DFT results

CHF3 on the clean bixbyite In2O3(111) surface, molecular adsorption, coverage 0.56 nm⁻²
functional: RPBE-D3//r2SCAN+rVV10
remark: not checked against measurements
adsorption energy E_ads (negative = exothermic): -0.34 eV

a free-standing (100) film of 6 cation layers cut from antipolar orthorhombic (Pbca) HfO2, indexed on a 10.0 × 5.2 × 5.0 Å cell, with 2 NH3 taken up on each face per 26 Å² cell
functional: r2SCAN+rVV10
remark: not checked against measurements; sensitive to the arrangement of H; the k-mesh can miss a band edge
χ (bulk CBM, two-surface average): 0.47 eV

MgO in Fm-3m, Be on Mg's site, neutral, Be relaxed off the site
functional: PBEsol (partly with r2SCAN force constants) + T-matrix and Boltzmann transport
remark: the same calculation in r2SCAN missed its lab check
critical defect concentration for a 10% drop in κ_L at room temperature: 4e+19 cm⁻³
critical defect concentration for a 50% drop in κ_L at room temperature: 6.6e+20 cm⁻³

a-SiO2 with a surface OH coverage of 4.1 per nm², reaction [C4H7O2]* + HfCl4 → Cl* + [C4H7O2]HfCl3 at a full inhibitor layer of butanoic acid (bound by nPrCOOH + OH* → C4H7O2* + H2O; 3.4 per nm²), surface cell area 1.45 nm², p = 10 Pa
functional: transition-state theory on rev-vdW-DF2//r2SCAN+rVV10
remark: not checked against measurements; an unconfirmed saddle; one patch of a glass that a learned potential made; the separated products may be too high; the slab has a lower form; with estimated vibrations
log10(net TOF / s⁻¹) at 150 °C, without competing reactions: -5.2
log10(net TOF / s⁻¹) at 250 °C, without competing reactions: -2.5
log10(net TOF / s⁻¹) at 350 °C, without competing reactions: -2.2